| Formula | Case | Theory | Remark | Quadrupole coupling C_Q of ¹⁷O [MHz] | Field-gradient asymmetry η |
|---|---|---|---|---|---|
| amorphous indium gallium zinc oxide with an atomic ratio of In:Ga:Zn = 2:1:1 | O atom (bonded to 3 In and 1 Zn at 1.96 to 2.31 Å), defect-free quenched configuration #6 | r2SCAN | such values missed their lab check; a learned potential made the glass | 0.88 | 0.49 |